Q: What does PET-MAD-S 1.6 (machine-learned potential) give for W2B2C (space group Imm2, #44)?
A: The V/N is 9.5 Å³/atom.